{"formula": "1T-PtSe2", "sg": "P-3m1, No. 164", "case": "point defect Cl_Se, biaxial ε_∥ = -2% on (0001), doping level 1/18", "xc": "LDA", "density of states N(E) averaged over approximately E_F ± 0.4 eV [states/eV per atom]": 0.306}